Simulation summary

Ba$_{3}$SrNb$_{2}$O$_{9}$ (barium strontium niobium oxide) in P$\bar{3}$m1, No. 164, selenium-on-niobium substitution (SeNb), sublattice concentration 1/4 by HSE06 hybrid DFT => lattice constant a 5.940 Å, lattice constant c 7.626 Å, mean distance from the doped site to its 3 nearest neighbours 1.736 Å, change in volume per atom -0.584 %
Ru3GeSi2 in P4/mmm by r2SCAN meta-GGA => lattice constant a 2.945 Å, lattice constant c 8.870 Å